Simulation summary

## Rb2PbTe3O12 (R-3m, no. 166)
r2SCAN results
distance between the nearest tellurium and oxygen atoms: 1.88 Å
distance between the nearest lead and oxygen atoms: 2.16 Å
distance between the nearest rubidium and oxygen atoms: 3.05 Å

## NbNiSb (Pnma, no. 62)
r2SCAN results
distance between the nearest nickel and antimony atoms: 2.46 Å
distance between the nearest niobium and nickel atoms: 2.82 Å